Calculated properties

Crystal & System & Method & Intrinsic atomic orbital (IAO) charge on the In center [e] & IAO atomic charge on the departing P atom [e] \\
\hline
In(OH)₂(H₂O)-PH₂ cluster model of InP at the second transition state of indium–phosphorus bond scission by OH⁻ in aqueous medium & 6 further explicit waters, etchant at 1 mol/L, hydrolysis; at this point: H transfer & ωB97M-V/SMD//B3LYP-D4 & 1.52 & -0.44 \\